Computed values

Task: estimate the HSE06 hybrid DFT result for Hg4PbTe5 (R-3m) (remark: doubtful: it includes the strain energy of another functional's geometry).
Answer: formation energy -0.13 eV per atom

Q: What does DFT (PBEsol) give for Cd6Se4TeS (C222)?
A: The formation energy is -0.53 eV per atom.

Task: estimate the HSE06 hybrid DFT result for Pb2Mg2SeTe3 (P-4m2).
Answer: formation energy -0.69 eV per atom

Q: What does r2SCAN meta-GGA give for Ga4Co6MoMn (I4/mmm) (remark: doubtful: it includes the strain energy of another functional's geometry)?
A: The formation energy is -0.17 eV per atom.

Task: estimate the SOGGA result for Ga5FeNb (P4/mmm).
Answer: formation energy -0.27 eV per atom

Task: estimate the revTPSS result for VLiPO5 (Pnma) (remark: doubtful: it includes the strain energy of another functional's geometry).
Answer: formation energy -2.32 eV per atom

Q: What does DFT (PBEsol) give for NdCuPb (P63/mmc) (remark: not the ground state)?
A: The formation energy is -0.33 eV per atom.

Task: estimate the r2SCAN meta-GGA result for LuPd3Au (P1) (P1 order with 39% unlike pairs).
Answer: formation energy -0.69 eV per atom

Task: estimate the DFT (PBEsol) result for FeMn2Ge3 (Cmmm).
Answer: formation energy -0.21 eV per atom

Q: What does HSE06+D3(BJ) give for SnVSe2Te2 (P2/m) (remark: not the ground state; doubtful)?
A: The formation energy is -0.46 eV per atom.

Task: estimate the PET-MAD-S 1.6 (machine-learned potential) result for YAgPo2 (Fd-3m).
Answer: formation energy -0.71 eV per atom

Q: What does r2SCAN meta-GGA give for YNa2KCl6 (R3)?
A: The formation energy is -2.35 eV per atom.